Simulation summary

Within r2SCAN+rVV10, Al1 As3 In2 [I-4m2] is found to have a calculated VBM–CBM gap of 0.8 eV.